Crystal, Case, Method, Remark, Result
"Ru (0001), bare", "reaction [C6H17N2Si]* + HfCpCl3 → Cl* + [C6H17N2Si]Hf(C5H5)Cl2* (HfCpCl3 = trichloro(cyclopentadienyl)hafnium) at a full inhibitor layer of bis(dimethylamino)dimethylsilane (bound by SiMe2(NMe2)2 → SiC6H17N2* + ½ H2; 1.9 per nm²), 1.57 nm² cell, gas at 10 Pa", transition-state theory on rev-vdW-DF2//r²SCAN+rVV10, "not checked against measurements; from a constrained structure, not a true saddle; the product can fall back, so it assumes a further step that takes 1 s; with estimated vibrations", "log10(r_net / s⁻¹) per site at 150 °C, competing reactions neglected -12.7"
amorphous Al2O3 with 7.2 OH/nm², "reaction Ru(acac)3 → Ru(acac)2* + acac* (Ru(acac)3 = tris(acetylacetonato)ruthenium), 2.22 nm² cell, gas at 10 Pa", transition-state theory on HSE06-D3(BJ)//r²SCAN+rVV10, "r2SCAN+rVV10 missed its lab check on sticking probabilities; a lower, reacted state exists; one patch of a glass that a learned potential made; the product can fall back, so it assumes a further step that takes 1 s; the slab has a lower form; with estimated vibrations", "log10(r_net / s⁻¹) per site at 150 °C, competing reactions neglected -15.1; log10(r_net / s⁻¹) per site at 250 °C, competing reactions neglected -14.2; log10(r_net / s⁻¹) per site at 350 °C, competing reactions neglected -14.8; log10(r_net / s⁻¹) per site at 450 °C, competing reactions neglected -15.2"
amorphous HfO2 with 6.7 OH/nm², "reaction [C4H9S]* + InMe3 → Me* + [C4H9S]InMe2 (InMe3 = trimethylindium) at a full inhibitor layer of butanethiol (bound by BuSH + OH* → C4H9S* + H2O; 3.3 per nm²), less one molecule per cell,, 1.19 nm² cell, gas at 10 Pa", transition-state theory on HSE06-D3(BJ)//r²SCAN+rVV10, not checked against measurements; no saddle was found; one patch of a glass that a learned potential made; the products lie above the transition state; with estimated vibrations, "log10(r_net / s⁻¹) per site at 150 °C, competing reactions neglected -17.4; log10(r_net / s⁻¹) per site at 250 °C, competing reactions neglected -13.0; log10(r_net / s⁻¹) per site at 350 °C, competing reactions neglected -10.0"
"Si(100)-(2×1), with one NH2 and one H on each dimer, and every NH2 on the same side of the row", "reaction N-H* + HfCl4 → N-HfCl3* + HCl at a full inhibitor layer of butanethiol (bound by BuSH + NH2* → C4H9S* + NH3; 3.4 per nm²), less one molecule per cell,, 1.18 nm² cell, gas at 10 Pa", transition-state theory on HSE06-D3(BJ)//r²SCAN+rVV10, "not checked against measurements; from a constrained structure, not a true saddle; with estimated vibrations", "log10(r_net / s⁻¹) per site at 150 °C, competing reactions neglected -3.8; log10(r_net / s⁻¹) per site at 250 °C, competing reactions neglected -0.4; log10(r_net / s⁻¹) per site at 350 °C, competing reactions neglected 0.8"
monoclinic ZrO2(-111) terminated by 4.5 bridging OH per nm² and carrying the product of the step O-H* + MoO2Br2 → O-MoO2Br* + HBr, "reaction MoO2Br* + H2 → (MoO2Br·H2)* (with its H-H bond parted), 1.33 nm² cell, gas at 10 Pa", transition-state theory on optB88-vdW//r²SCAN+rVV10, "not checked against measurements; a structure isn't fully relaxed; the product can fall back, so it assumes a further step that takes 1 s; with estimated vibrations", "log10(r_net / s⁻¹) per site at 150 °C, competing reactions neglected -18.1; log10(r_net / s⁻¹) per site at 250 °C, competing reactions neglected -16.8; log10(r_net / s⁻¹) per site at 350 °C, competing reactions neglected -16.0; log10(r_net / s⁻¹) per site at 450 °C, competing reactions neglected -15.4"
bare Cu(111), "reaction Co(CO)3(NO) → Co(CO)3* + NO* at a full inhibitor layer of aniline (bound by aniline → C6H6N* + ½ H2; 5.4 per nm²), 1.48 nm² cell, gas at 10 Pa", transition-state theory on rev-vdW-DF2//r²SCAN+rVV10, "not checked against measurements; a structure isn't fully relaxed; a surface atom is drawn up, over an unknown barrier; from a constrained structure, not a true saddle; the final products' energy is unknown; with estimated vibrations", "log10(r_net / s⁻¹) per site at 150 °C, competing reactions neglected -64.2; log10(r_net / s⁻¹) per site at 250 °C, competing reactions neglected -52.1; log10(r_net / s⁻¹) per site at 350 °C, competing reactions neglected -43.8"
"W (110), bare", "reaction [C2H6N]* + HfI4 → I* + [C2H6N]HfI3 at a full inhibitor layer of bis(dimethylamino)dimethylsilane (bound by SiMe2(NMe2)2 → SiC4H12N* + C2H6N*; 1.3 per nm²), 1.48 nm² cell, gas at 10 Pa", transition-state theory on r²SCAN+rVV10, not checked against measurements; an unconfirmed saddle; with estimated vibrations, "log10(r_net / s⁻¹) per site at 250 °C, competing reactions neglected -3.9; log10(r_net / s⁻¹) per site at 350 °C, competing reactions neglected -3.6"
"TiN(111) with a complete layer of O on the next layer's N sites and H on every third O, carrying the product of O-H* + WF6 → O-WF5* + HF", "reaction WF5* + H2 → WHF4* + HF, 0.93 nm² cell, gas at 10 Pa", transition-state theory on rev-vdW-DF2//r²SCAN+rVV10, not checked against measurements, "log10(r_net / s⁻¹) per site at 150 °C, competing reactions neglected -20.1; log10(r_net / s⁻¹) per site at 250 °C, competing reactions neglected -15.8; log10(r_net / s⁻¹) per site at 350 °C, competing reactions neglected -12.9; log10(r_net / s⁻¹) per site at 450 °C, competing reactions neglected -10.7"